Formula, Functional, Remark, Result
reaction Ni(EtCp)* → Ni* + (EtCp)* on Ni/Si-terminated NiSi(111), rev-vdW-DF2, the saddle has no imaginary mode on a rigid slab; DFT didn't follow the whole path, stretched Ni-C bond length in the TS geometry (bond breaking) 3.16 Å; transition-state net Bader charge of the adsorbate -1.01 e; ΔE_ZPE‡ for the forward reaction -0.03 eV
reaction Ni(CH2CHCH2)2* + H* → Ni(CH2CHCH2)* + CH3CHCH2* on Ni-terminated δ-Ni2Si(100) (axes b < a < c), rev-vdW-DF2, "the barrier may be far too high, as the path may not begin at the reactant's lowest pose", "stretched Ni-C bond length in the TS geometry (bond breaking) 2.14 Å; forming C-H bond distance at the TS 1.65 Å; transition-state imaginary-mode wavenumber with immobile slab atoms, sign dropped 823 cm⁻¹; transition-state net Bader charge of the adsorbate -0.44 e; ΔE_ZPE‡ for the forward reaction -0.01 eV"